DFT results

## PdAu2Cu3Sn6 (R3)
TPSS results
remark: doubtful: it includes the strain energy of another functional's geometry
ΔE_mix vs. R3 AuCuSn2 and R3 PdCuSn2: -11.02 meV/atom